{"formula": "Sr2InGa3S8", "sg": "P222, #16", "xc": "vdW-DF3-opt1", "remark": "doubtful: it includes the strain energy of another functional's geometry", "energy of mixing from SrIn2S4 and SrGa2S4 in the I422 structure [meV/atom]": 7.774}